r²SCAN+U gives tetragonal Fe8Sr8O23 an ε_2^inter(3 eV) of 7.2 and an ε_2^inter(5 eV) of 1.4.
DFT (r2SCAN) predicts that Sc4AuSiC2 (space group P-6m2) has an ε_2^inter(0.5 eV) of 40, an ε_2^inter(0.75 eV) of 16, an ε_2^inter(1 eV) of 7.4, an ε_2^inter(1.25 eV) of 11, an ε_2^inter(1.5 eV) of 20 and an ε_2^inter(2 eV) of 28.
DFT (r2SCAN) gives BaRhGa4 (space group Pmma) an ε_2^inter(3 eV) of 14 and an ε_2^inter(5 eV) of 7.7.
DFT (r2SCAN) predicts that tetragonal Al3Zn5Ba2 (space group P-4m2) has an ε_2^inter(0.5 eV) of 78, an ε_2^inter(0.75 eV) of 41, an ε_2^inter(1 eV) of 27, an ε_2^inter(1.25 eV) of 22, an ε_2^inter(1.5 eV) of 22 and an ε_2^inter(2 eV) of 22.